DFT (r2SCAN) gives a F interstitial defect (F(i)) in monoclinic hafnium oxide (charge -1) a d(F–Hf) to the closest Hf atom of 2.13 Å, a spring constant for stretching between fluorine and the closest hafnium atom of 4.8 eV/Å², a d(F–O) to the closest O atom of 2.24 Å, a spring constant for stretching between fluorine and the closest oxygen atom of 7.9 eV/Å², a separation of fluorine from its 2nd nearest neighbouring hafnium atom of 2.27 Å and a k_stretch(F–Hf) for the 2nd closest Hf atom to F of 0.8 eV/Å².